Computed values

a-SiO₂ with an OH site density of 4.1 sites/nm², reaction O-H* + MoF6 → O-MoF5* + HF at a full inhibitor layer of butylphosphonic acid (bound by BuPO3H2 + OH* → PC4H10O3* + H2O; 3.4 per nm²), less one molecule per cell,, in-plane cell area 1.45 nm², pressure of the gas 10 Pa by transition-state theory on HSE06-D3(BJ)//r2SCAN+rVV10 (remark: not checked against measurements; an unconfirmed saddle; one patch of a glass that a learned potential made; the separated products may be too high; the slab has a lower form; with estimated vibrations) → log10 of the net rate per site in s⁻¹, ignoring competing reactions (250 °C) -6.6, log10 of the net rate per site in s⁻¹, ignoring competing reactions (400 °C) -5.3, log10 of the net rate per site in s⁻¹, ignoring competing reactions (550 °C) -4.5
β-Si₃N₄(0001) with 6.0 OH/nm² and 6.0 NH/nm², reaction O-H* + Hf(NMe2)4 → O-Hf(NMe2)3* + HNMe2 (Hf(NMe2)4 = tetrakis(dimethylamido)hafnium) at a full inhibitor layer of bis(dimethylamino)dimethylsilane (bound by SiMe2(NMe2)2 + H* → SiC4H12N* + C2H7N; 2.0 per nm²), less one molecule per cell,, in-plane cell area 1.50 nm², pressure of the gas 10 Pa by transition-state theory on rev-vdW-DF2//r2SCAN+rVV10 (remark: not checked against measurements; an unconfirmed saddle; the separated products may be too high; the slab has a lower form; with estimated vibrations) → log10 of the net rate per site in s⁻¹, ignoring competing reactions (150 °C) 4.1, log10 of the net rate per site in s⁻¹, ignoring competing reactions (250 °C) 4.1, log10 of the net rate per site in s⁻¹, ignoring competing reactions (350 °C) 3.6